First-principles data

crystal & case & method & remark & result \\
\hline
a-HfO₂ (6.7 OH/nm²) & MoCl5 adsorbed on a full inhibitor layer of ethanol (bound by EtOH + OH* → C2H5O* + H2O; 5.9 per nm²), supercell area of 1.19 nm² & rev-vdW-DF2//r2SCAN+rVV10 & not checked against measurements; one patch of a glass that a learned potential made & molecular E_ads, negative for exothermic adsorption -0.62 eV \\
self-trapped holes (a peroxide at charge +2) in amorphous Ga-Zn oxide (Ga:Zn = 2:1) & on atoms within a few Å of an O site at the top of the valence band, originally bonded to Ga at 1.86 Å, Zn at 1.88 Å, Zn at 2.00 Å, Fermi level at the conduction band minimum, against the perfect film & HSE06 hybrid DFT & a learned potential made the glass; not checked against measurements, and a related check on crystals missed; a single hole may be bound too weakly; one site in one model; includes a lasting rearrangement of the glass; a lower form of another sort isn't counted & formation energy in charge state +1 2.45 eV \\
bare Ru(0001) & ordered monolayer of the amine C4H11N (R-NH2 → RNH2*, R = butyl) & rev-vdW-DF2 & this kind of calculation missed its lab check & most stable coverage by energy per molecule (among 3.97, 4.54 and 5.29) 3.97 molecules/nm² \\
Dy-doped polar orthorhombic HfO₂ (Pca2₁) with Dy on 12.5% of cation sites and charge-compensating vacancies on 3.12% of O sites & fully relaxed, one Hf₂₈Dy₄O₆₂ special quasirandom structure (SQS), single-domain, x_1 along the long axis and x_3 along P, with P referenced to fluorite & r2SCAN+rVV10 & not checked against measurements & C44 80 GPa; C55 60 GPa; C66 106 GPa \\